DFT results

We ran PBEsol on rescaled r2SCAN geometries on cleavage along a (001) plane decorated with H interstitials in moly disilicide (MoSi2) in #139 (C11b structure, 2.44 H per nm² or 1 per 4 primitive cells of the plane, neutral cell, cut between atomic planes 1.33 Å apart, with Si outermost on both sides) (remark: not checked against measurements) and found that its W_sep(with H) − W_sep(pure) per H atom for rigid cleavage is -0.45 eV, its maximum traction under rigid separation (estimated at the r2SCAN peak-traction opening) is 35.4 GPa and its relative shift of the maximum traction from the pure-crystal value, estimated at the opening of maximum traction in r2SCAN is -1.2 %.